First-principles data

DFT-r2SCAN gives a Zn atom (with a share of the trapped electrons; neighbours O at 1.97, 1.98 and 1.99 Å; nearest metal In at 2.58 Å; 1.99 Å from the defect) at an O vacancy (charge 0; the missing O was bonded to 1 In, 1 Ga and 1 Zn; nearest metals In at 1.7 Å, Zn at 2.0 Å, Ga at 2.1 Å, Zn at 2.8 Å and Ga at 3.1 Å) in amorphous InGaZnO4 (cooled at 3 K/ps) (remark: not checked against measurements; a learned potential made the glass; it may ionize in a larger cell; with the core hole its sign may differ) a Zn 1s binding energy shift without final-state effects, relative to the Zn average in the defect-free film of 0.55 eV and a defect-induced initial-state shift in the Zn 1s binding energy of the same atom of 0.26 eV.
DFT-r2SCAN predicts that a Zn atom (bonded to 4 O; 3.06 Å from the defect) at an O vacancy (charge +2; the missing O was bonded to 1 In and 3 Zn; nearest metals In at 2.1 Å, Zn at 2.3 Å, Zn at 2.7 Å, Zn at 3.1 Å and Zn at 3.2 Å) in amorphous oxide of In and Zn in the atomic ratio 1:3 (remark: not checked against measurements; a learned potential made the glass; without the cell's charged background, about 0.2 eV higher per unit of positive charge; with the core hole its sign may differ) has a Zn 1s binding energy shift without final-state effects, relative to the Zn average in the defect-free film of 0.33 eV and a defect-induced initial-state shift in the Zn 1s binding energy of the same atom of 0.16 eV.